Simulation summary

Q: What does optB86b-vdW give for a bilayer of WSSe (S-W-Se from the bottom) in AbA AcA stacking (sites lettered from the bottom, anions in capitals) (remark: not checked against measurements; sensitive to the choice of valence shells)?
A: The stacking energy relative to AbA BaB is 69.15 meV per unit cell and the interlayer distance between facing atomic planes is 3.689 angstrom.

Q: What does LDA give for a bilayer of WSSe (Se-W-S from the bottom) on MoSSe (Se-Mo-S from the bottom) in AbA AcA stacking (sites lettered from the bottom, anions in capitals, strained to a common lattice) (remark: not checked against measurements)?
A: The stacking energy relative to AbA BaB is 72.43 meV per unit cell, the interlayer distance between facing atomic planes is 3.670 angstrom and the dipole potential step (upper vacuum relative to lower vacuum) is -1339.3 mV.

Q: What does r2SCAN+rVV10 give for a bilayer of H-WSTe (Te-W-S from the bottom) on WSe2 with its upper layer shifted 5/6 of the cell's long diagonal from AbA AcA stacking (sites lettered from the bottom, anions in capitals, strained to a common lattice, AbA BaB is at 1/3) (remark: not checked against measurements)?
A: The stacking energy relative to AbA BaB is 55.56 meV per unit cell, the interlayer distance between facing atomic planes is 3.834 angstrom and the dipole potential step (upper vacuum relative to lower vacuum) is -1393.7 mV.

Task: estimate the r2SCAN+rVV10 result for a bilayer of MoSSe (S-Mo-Se from the bottom) midway between AbA BaB and AbA CbC stacking (sites lettered from the bottom, anions in capitals) (remark: not checked against measurements).
Answer: stacking energy relative to AbA BaB 20.86 meV per unit cell, interlayer distance between facing atomic planes 3.310 angstrom and dipole potential step (upper vacuum relative to lower vacuum) 1393.7 mV

Task: estimate the HSE06-D3(BJ) on r2SCAN+rVV10 geometries result for single-layer MoSe2 capped with one WSSe layer (Se-W-S, S outermost) in AbA-CbC stacking order (sites lettered from the bottom, anions in capitals, strained to a common lattice) (remark: not checked against measurements; sensitive to the layer spacing, which this method didn't relax).
Answer: stacking energy relative to AbA BaB 36.78 meV per unit cell

Q: What does r2SCAN+rVV10 give for an antiparallel bilayer of MoSe2 in AbA CbC stacking (sites lettered from the bottom, anions in capitals) (remark: not checked against measurements)?
A: The stacking energy relative to AbA BaB is 20.10 meV per unit cell.